DFT results

1. UPb2F8 in I4/mmm, No. 139: r²SCAN+U hole mass (in the ab plane) 6.7 m_e, hole mass (along c) 3.2 m_e
2. Pt5MnSc4 in P4/mmm, No. 123: r2SCAN resistivity times mean free path along worst axis 11.5 ×10⁻¹⁶ Ω m², spin polarisation of current -12 %
3. Pd3CaSi2 in Imma, No. 74: r2SCAN (remark: metallic, and in good metals electrons carry most of the heat) bulk over shear modulus 2.31, longitudinal sound speed 5.46 km/s, transverse sound speed 2.86 km/s, mean sound speed 3.20 km/s, Debye temperature 373 K, minimum lattice thermal conductivity 0.95 W/(m K)
4. K2MnSnCl6 in P-1: HSE06 computed band gap 3.7 eV
5. KPtH2Cl8 in P-1: r²SCAN+rVV10 shifted to the HSE06 gap computed onset above band gap 0.01 eV, onset of direct absorption at 10 per μm 1.67 eV, direct absorption at 589 nm 15 per μm, efficiency of an ideal solar cell 0.5 μm thick by direct absorption 29.8 %
6. MgCaSrAsP in Cmc21, No. 36: r²SCAN+rVV10 shifted to the HSE06 gap refractive index at long wavelengths 2.72, electronic permittivity 7.42, refractive index at 589 nm 3.10, birefringence at long wavelengths 0.042, birefringence at 589 nm 0.067, onset of direct absorption at 1 per μm 2.20 eV
7. Cs2MnAuSe4 in Amm2: HSE06 computed least direct gap 1.83 eV, computed band gap with spin-orbit coupling 1.82 eV
8. ordered SrBr1.5Cl0.5 in C2/m, No. 12: r²SCAN+rVV10 shifted to the HSE06 gap onset of direct absorption at 1 per μm 5.91 eV, computed onset above band gap 0.15 eV, onset of direct absorption at 10 per μm 6.60 eV, direct absorption at 589 nm 0.00 per μm, efficiency of an ideal solar cell 0.5 μm thick by direct absorption 0.0 %
9. Zr2FeCo3 in R-3m: r2SCAN magnetisation 0.71 T, spin polarisation at Fermi level 7 %
10. Sn4Ga3In8 in P-4m2, No. 115: r2SCAN resistivity times mean free path along worst axis 16.2 ×10⁻¹⁶ Ω m²
11. C16H16N2 in Cc, No. 9: r²SCAN+rVV10 formation energy 0.0 eV/atom
12. CaLa2Y2 in P4/mbm: r2SCAN mean Bader charge (Ca) 1.20 e, mean Bader charge (La) -0.22 e, mean Bader charge (Y) -0.37 e
13. lanthanum sulfide chloride in P21/c, No. 14: r²SCAN+rVV10 mean Bader charge (La) 2.00 e, mean Bader charge (S) -1.24 e, mean Bader charge (Cl) -0.76 e
14. ReO3-type calcium hexafluorozirconate: r²SCAN shifted to the HSE06 gap onset of direct absorption at 10 per μm 9.72 eV, direct absorption at 589 nm 0.00 per μm, efficiency of an ideal solar cell 0.5 μm thick by direct absorption 0.0 %
15. V4SiC2As in P-6m2, No. 187: r2SCAN volume 12 Å³/atom
16. IrNiSi2 in Pmc21, No. 26: r2SCAN states at Fermi level with spin-orbit coupling 0.31 per eV per atom, cohesive energy with spin-orbit coupling 5.66 eV/atom
17. Ga4Pt4Sc3 in Immm, No. 71: r2SCAN width of hyperbolic range 0.00 eV, mean interband ε2 from 800 to 2500 nm 45
18. Ti3CoBa8Si8O32 in P4, No. 75: r²SCAN+U elastic constant (C11) 214 GPa, elastic constant (C12) 74.2 GPa, elastic constant (C13) 49.2 GPa, elastic constant (C33) 100 GPa, elastic constant (C44) 27.0 GPa, elastic constant (C66) 48.7 GPa
19. ScTa3C4 in Cmmm: r2SCAN formation energy -0.8 eV/atom
20. Pt2CrV in P4/mmm, No. 123: r2SCAN unscreened plasma energy of free electrons 4.80 eV, least unscreened plasma energy over polarisations 4.55 eV, lowest plasmon 11.47 eV, sunlight absorbed by an opaque piece 40 %, daylight through a 10 nm film 13 %, width of hyperbolic range 0.00 eV
21. C10H8O4N6 in P-1: r²SCAN+rVV10 mean electron effective mass 2.50 m_e
22. AlIr2Hf2 in Immm, No. 71: r2SCAN quadrupole coupling size (Al) 19.1 MHz, highest NQR line (Al) 5.35 MHz
23. UCdBr6 in C2/m, No. 12: r²SCAN+rVV10 band centre from the valence band top (filled shells, Br 4p) -2.61 eV
24. NdOI in P4/nmm: r²SCAN+rVV10 mean electron effective mass 1.20 m_e